Simulation summary

crystal; symmetry; system; theory; vacuum work function [eV]
WMo2NiB3; Cmcm; (001) surface, no spin; DFT-r2SCAN; 4.65
(01-13) Sc3AgGa2 surface; P-3m1; -; DFT-r2SCAN; 3.83
(0001) TbAl2Si2 surface; P-3m1; -; DFT-r2SCAN; 4.21
(212) Ti12SnSb3 surface; Pmmm; -; DFT-r2SCAN; 3.65
(0001) Fe2Co2Al surface; R-3m; -; DFT-r2SCAN; 4.14
(0001) Gd2Ni7 surface; R-3m; -; DFT-r2SCAN; 3.03
(11-20) W2Mn3Si surface; P63/mmc; -; DFT-r2SCAN; 4.04
(100) LiIrIn2 surface; Fm-3m; -; DFT-r2SCAN; 3.36
Fe2Co; Cmcm; (131) surface; DFT-r2SCAN; 4.91
(10-10) Lu6WBi2 surface; P-62m; -; DFT-r2SCAN; 3.09
MnCo; Pm-3m; (110) surface; DFT-r2SCAN; 4.35
(011) Pt5Ge surface; C2/m; -; DFT-r2SCAN; 5.29